Within LDA on r2SCAN+rVV10 geometries, a substrate-free HfO2 film 5 cation layers thick, cut parallel to the (101) plane of the tetragonal P42/nmc crystal (3.6 × 3.6 × 5.2 Å cell setting, each surface with 1 × (2 N in place of 3 O) per 45 Å² cell) (remark: not checked against measurements; the bare film is only metastable; it may have no barrier to the lower form; only metastable) is found to have a ΔE_rxn for the bare film reacting with NH3 to release H2O, per 3 O exchanged for 2 N (negative = exothermic) of 5.117 eV.